Calculated properties

SrMgO2 (No. 152), on the lattice of BaMgO2 by r2SCAN+D3(BJ)-ATM → softest optical mode frequency at q = 0 (negative if unstable) 59.76 cm⁻¹, mean electronic dielectric constant ε_∞ 3.116, direction-averaged n(0) 1.765, birefringence (n_e − n_o) 0.014
LiGaGeSeS3 (P1) by r2SCAN meta-GGA → calculated VBM–CBM gap 2.9 eV
NiPtPd8Bi2 (C2/m), at 1.5 GPa by r2SCAN+SOC → volume per atom 16 Å³ per atom
ordered AlP0.5As0.375Sb0.125 (No. 156), -1.5% uniaxial strain along [11-20] by r2SCAN meta-GGA → volume per atom 22 Å³ per atom
ordered Sr0.5Ca0.5Te3 (No. 81) by DFT (PBEsol) → calculated smallest direct gap 0.801 eV
ordered Mg0.4Cd0.2Zn0.4S (No. 119), +3% biaxial strain in the (001) plane by r2SCAN meta-GGA → relative change in the (001) interplanar spacing -4.066 %
Ta5Pt2 (I4/mmm) by DFT (PBEsol) (remark: without LO-TO splitting) → maximum zone-center phonon frequency (no LO-TO splitting) 175 cm⁻¹
CsRb2KH4 (Cmmm) by revPBE0 → calculated smallest direct gap 4.540 eV